Calculated properties

1. BaGeMg₄Si₂ (#123): r²SCAN volume 23.0 A^3/atom
2. BaS₄SiSr (#11): r2SCAN+rVV10 elastic modulus c11 63.0 GPa, elastic modulus c12 17.9 GPa, elastic modulus c13 32.7 GPa, elastic modulus c22 73.6 GPa, elastic modulus c23 20.9 GPa, elastic modulus c33 82.7 GPa
3. C₁₃H₁₃BrO₃S (#2): r2SCAN+rVV10 electron DOS effective mass 5.8 m₀, effective density of states at the conduction band edge at 300 K 3.5e+20 per cm³, energy distance from the lowest conduction band to the next 0.01 eV, hole effective mass m_h* 7.0 m₀, density of states effective mass of holes 6.8 m₀, valence-band effective DOS at 300 K 4.5e+20 per cm³
4. Sn₂Ti₅ (#12): r²SCAN mean Bader atomic volume of titanium 14.6 Å^3, mean Bader atomic volume of tin 27.3 Å^3
5. InMgNi (#70): r²SCAN unscreened plasma energy of the conduction electrons 4.11 eV, smallest principal value of unscreened ħω_p 3.21 eV, lowest plasmon frequency 12.62 eV, plasmonic quality factor −ε_1/ε_2 at 633 nm 0.17, opaque-surface solar absorptance α_sol 37 %, visible transmittance T_vis at a film thickness of 10 nm 26 %
6. Au₅ScY₄ (#123): r²SCAN elastic modulus c11 142 GPa, elastic modulus c12 75.8 GPa, elastic modulus c13 75.6 GPa, elastic modulus c33 149 GPa, elastic modulus c44 36.2 GPa, elastic modulus c66 37.7 GPa
7. AcCl₆KRb₂ (#14): r2SCAN+rVV10 mean Bader atomic volume of rubidium 29.2 Å^3, mean Bader atomic volume of potassium 21.0 Å^3, mean Bader atomic volume of actinium 24.4 Å^3, mean Bader atomic volume of chlorine 39.0 Å^3
8. YAuS2 (Pnma): r2SCAN shifted to the HSE06 gap refractive index n_a at 589 nm 2.66, refractive index for 589 nm light polarised parallel to the b-axis 2.48, refractive index n in the crystallographic c direction at λ = 589 nm 2.86
9. As₂NiSr (#63): r²SCAN L* 73, a* 2, b* coordinate in CIELAB colour space 8, CIELAB chroma C* 8
10. FeO₆PuSr (#163): HSE maximum absolute local magnetic moment on Fe (atomic-sphere integration) 4.01 μB, maximum absolute local magnetic moment on Pu (atomic-sphere integration) 1.30 μB
11. H₉Rb₃Rh₂ (#194): r²SCAN rubidium 4p occupation number per atom 6.0, normalized first moment of the occupied Rb 4p projected density of states about the VBM -10.31 eV, rhodium 4d occupation number per atom 8.3, normalized first moment of the occupied Rh 4d projected density of states about the VBM -1.59 eV, hydrogen 1s occupation number per atom 1.2, normalized first moment of the occupied H 1s projected density of states about the VBM -2.74 eV
12. AuRhY₃ (#14): r²SCAN principal EFG component V_zz at the Rh site 7.51 ×10²¹ V/m², EFG asymmetry parameter η at the Rh site 0.68
13. Rh₅TiZr₂ (#55): r²SCAN intraband plasma frequency 3.05 eV, Fermi-surface rms average of v_F 3.53 ×10⁵ m/s, λ × ρ_0 20.9 ×10⁻¹⁶ Ω m², smallest principal plasma frequency 2.77 eV, largest principal value of ω_p 3.33 eV, product of resistivity and electron mean free path along the most favourable axis 19.3 ×10⁻¹⁶ Ω m²
14. Cl₄INa (#15): r2SCAN+rVV10 (remark: elastically unstable) elastic modulus c46 -1.8 GPa
15. Ge₄Ir (#152): r²SCAN first-neighbor distance r(Ir–Ge) 2.53 Å, Ge–Ge nearest-neighbor distance 2.56 Å
16. As₂GeO₈Sr (#12): r²SCAN m_e* 0.47 m₀
17. C₁₄H₁₄O₆ (#2): r2SCAN+rVV10 first-neighbor distance r(H–O) 0.98 Å, first-neighbor distance r(C–H) 1.08 Å, first-neighbor distance r(C–O) 1.21 Å, C–C nearest-neighbor distance 1.37 Å
18. BiF₁₁La₂ (#72): r²SCAN theoretical direct band gap 2.21 eV, theoretical electronic band gap E_g with SOC included 2.25 eV
19. K₃O₈P₂Tm (#11): r²SCAN (remark: 4f levels left out) energy above the convex hull 0.0 meV/atom, density 4.14 g cm⁻³
20. NbTaZr (#74): r²SCAN average partial charge on zirconium by Bader partitioning 1.20 e, average partial charge on tantalum by Bader partitioning -0.73 e, average partial charge on niobium by Bader partitioning -0.47 e
21. BPt₆ (#15): r²SCAN density of states at the Fermi level 0.96 per eV per atom
22. Cr2CoIr (I4/mmm): r²SCAN E_f -0.02 eV per atom
23. Ag₂Sr₃Zn₉ (#71): r²SCAN optical absorption per unit volume of a small spherical particle in water between 400 and 700 nm 19 μm²/μm³, optical absorption per unit volume of a small spherical particle in water between 700 and 1350 nm 3.6 μm²/μm³
24. Mg₁₄ScZr (#123): r²SCAN intraband plasma frequency 3.63 eV, Fermi-surface rms average of v_F 4.54 ×10⁵ m/s, λ × ρ_0 18.9 ×10⁻¹⁶ Ω m², smallest principal plasma frequency 3.21 eV, largest principal value of ω_p 3.82 eV, product of resistivity and electron mean free path along the most favourable axis 17.8 ×10⁻¹⁶ Ω m²